YScIrZn [F-43m] by DFT-r2SCAN -> DOS at the Fermi level 0.53 per eV per atom